r2SCAN meta-GGA gives KRhTe₂ [R3m, No. 160] a lattice parameter a of 4.098 Å and a lattice parameter c of 23.33 Å.

HSE06@PBE predicts that a (101)-oriented tetragonal thallium monosulfide surface [I4/mcm, No. 140] (10.2 Å slab) has a theoretical Eg^dir of 1.985 eV. As measured, TlS (TlS II, α-NaFeO2 type, R-3m) has an optical gap of 1.0 eV (298 K, metastable high-pressure phase, measured at ambient pressure; approximate, ±0.1 eV, optical absorption).

SCAN+rVV10 gives a (010)-oriented CsAgS₃ surface [C2/c, No. 15] (12.9 Å slab) a conduction band minimum below the vacuum level of 3.3 eV.

r2SCAN meta-GGA predicts that Ta5Sn [Cmmm] has an enthalpy of formation of 0.0 eV per atom.

DFT (PBEsol) gives a (110)-oriented HfTi₃C₂N₂ surface [P4mm, No. 99] (6.5 Å slab) a surface energy σ of 1.5 J/m².

HSE06 hybrid DFT predicts that antifluorite lithium sulfide has a theoretical electronic band gap of 4.3 eV.

r2SCAN meta-GGA predicts that yttrium at the gold position in δ-AuSn (substitution level 1/16) (remark: doubtful) has a ΔE_sub of -0.3 eV.

r2SCAN+D3(BJ)-ATM gives Lu₂ZrO₅ [Cmcm, No. 63] a theoretical Eg^dir of 4.721 eV.